With r²SCAN+rVV10, we obtain for BaGeP₂S₆ [P2₁] a lowest optical vibration at Γ of 49 cm⁻¹, a highest vibration at Γ, with the longitudinal shift of 661 cm⁻¹ and a least principal static permittivity of 8.32. With PBE, we obtain for Zr₂SiAs₃ [P-4m2] a lowest optical vibration at Γ of 77 cm⁻¹ and a highest vibration at Γ, without the longitudinal shift of 280 cm⁻¹. Calculations on LiSbS₂ [Cmc2₁] with r²SCAN+rVV10 yield a lowest optical vibration at Γ of 48 cm⁻¹ and a highest vibration at Γ, with the longitudinal shift of 413 cm⁻¹. With r²SCAN+rVV10, we obtain for LiBeSb [Pnma] a lowest optical vibration at Γ of 53 cm⁻¹ and a highest vibration at Γ, with the longitudinal shift of 459 cm⁻¹. With r²SCAN+rVV10, we obtain for AgSb₂Se₃Cl [P2₁/m] a lowest optical vibration at Γ of -9 cm⁻¹ and a highest vibration at Γ, with the longitudinal shift of 235 cm⁻¹. With r²SCAN+rVV10, we obtain for CdSn₂Br₆ [R-3m] a lowest optical vibration at Γ of 16 cm⁻¹, a highest vibration at Γ, with the longitudinal shift of 185 cm⁻¹ and a mean frequency of the polar vibrations of 51 cm⁻¹. With r²SCAN+rVV10, we obtain for K₅AuP₂ [P6₃/mmc] a lowest optical vibration at Γ of -8 cm⁻¹ and a highest vibration at Γ, with the longitudinal shift of 326 cm⁻¹. Calculations on NaBe4P3 [R-3m] with r²SCAN+rVV10 yield a lowest optical vibration at Γ of 117 cm⁻¹ and a highest vibration at Γ, with the longitudinal shift of 688 cm⁻¹. With r²SCAN+rVV10, we obtain for HgPtSeS [P2₁] a lowest optical vibration at Γ of 41 cm⁻¹ and a highest vibration at Γ, with the longitudinal shift of 367 cm⁻¹. Calculations on CaPtH₂ [P4/mmm] with PBEsol yield a lowest optical vibration at Γ of 150 cm⁻¹ and a highest vibration at Γ, without the longitudinal shift of 1151 cm⁻¹. Calculations on ordered K₀.₅Li₀.₅PO₃ [P2₁/c] with r²SCAN+rVV10 yield a lowest optical vibration at Γ of 18 cm⁻¹ and a highest vibration at Γ, with the longitudinal shift of 1337 cm⁻¹. Calculations on KSnAs [P6₃mc] with r²SCAN+rVV10 yield a lowest optical vibration at Γ of 39 cm⁻¹ and a highest vibration at Γ, with the longitudinal shift of 223 cm⁻¹. With r²SCAN+rVV10, we obtain for Cd₃I₄Br₂ [Pmmn] a lowest optical vibration at Γ of 22 cm⁻¹, a highest vibration at Γ, with the longitudinal shift of 160 cm⁻¹ and a least principal static permittivity of 6.17. Calculations on ordered K₀.₅Na₀.₅BeF₃ [Cm] with r²SCAN+rVV10 yield a lowest optical vibration at Γ of -51 cm⁻¹ and a highest vibration at Γ, with the longitudinal shift of 1025 cm⁻¹. Calculations on PbSb₂Te₄ [P-3m1] with r²SCAN+rVV10 yield a lowest optical vibration at Γ of 30 cm⁻¹, a highest vibration at Γ, with the longitudinal shift of 170 cm⁻¹ and a mean frequency of the polar vibrations of 61 cm⁻¹. With r²SCAN+rVV10, we obtain for SbBO3 [P21] a lowest optical vibration at Γ of 87 cm⁻¹ and a highest vibration at Γ, with the longitudinal shift of 1472 cm⁻¹.